Simulation summary

When niobium cluster (n = 4) on a bare TiN(100) substrate (without surface reaction) is calculated with r2SCAN+rVV10 (remark: this method missed its lab check; a much lower form may have been missed), the energy of the heaped or upright form less the flat-lying form is 4.10 eV.